Simulation summary

At the HSE06 on r2SCAN geometries level, a Ga atom (bonded to 4 O at 1.80 to 1.91 Å) (the lower in coupling of 2 such) in amorphous InGaZnO4 cooled from the melt at 270 K/ps (melt-quench model no. 1, without defects) (remark: such values missed their lab check; a learned potential made the glass; the sign means little, as η is near 1) shows a ⁷¹Ga quadrupole coupling constant (C_Q) of -18.4 MHz.